r2SCAN+rVV10 gives the reaction O-H* + Hf(NO3)4 → O-Hf(NO3)3* + HNO3 at a full inhibitor layer of acetic acid (bound by AcOH + OH* → C2H3O2* + H2O; 3.4 per nm²), less one molecule per cell, on amorphous SiO2 with 4.1 OH/nm² (slab cell with a surface area of 1.45 nm²) (remark: one patch of a glass that a learned potential made; the slab has a lower form) a shorter reacting H-O distance at the transition state of 1.20 Å, a longer forming-or-breaking H-O distance at the TS of 1.21 Å, a shortest of the 3 reacting Hf–O distances at the transition state of 2.12 Å and a longest reacting Hf–O bond distance in the transition-state structure, of 3 of 3.27 Å.
r2SCAN+rVV10 predicts that the reaction O-H* + Hf(OtBu)4 → O-Hf(OtBu)3* + tBuOH (Hf(OtBu)4 = tetrakis(tert-butoxo)hafnium) at a full inhibitor layer of butanethiol (bound by BuSH + OH* → C4H9S* + H2O; 3.3 per nm²) on amorphous HfO2 with 6.7 OH/nm² (slab cell with a surface area of 1.19 nm²) (remark: a surface atom is drawn up, over an unknown barrier; an unconfirmed saddle; one patch of a glass that a learned potential made) has a shorter reacting H-O distance at the transition state of 1.21 Å, a longer forming-or-breaking H-O distance at the TS of 1.23 Å, a shorter reacting Hf-O distance at the transition state of 2.16 Å and a longer forming-or-breaking Hf-O distance at the TS of 2.35 Å.